KZn4As2P (space group P4/mmm, no. 123) by HSE06 -> calculated band gap 0.67 eV
RaDyAgS3 (space group C2/m, no. 12) by r2SCAN+rVV10 (remark: 4f levels left out) -> calculated band gap 1.34 eV
FrRb3Au4 (space group R-3m, no. 166) by HSE06 -> calculated band gap 0.54 eV
BaGaBi (space group P63mc) by r2SCAN+rVV10 -> calculated band gap 0.00 eV
LiPbPuBr6 (space group P-31c, no. 163) by HSE06 -> calculated band gap 3.29 eV
ordered La3GeSe1.5S0.5 (space group C2/m, no. 12) by HSE06 -> calculated band gap 0.00 eV
ordered Rb0.5K0.5Se (space group P-62m, no. 189) by HSE06 -> calculated band gap 1.71 eV
KAl3Ge2O9 (space group P63/mmc, no. 194) by HSE06 -> calculated band gap 5.79 eV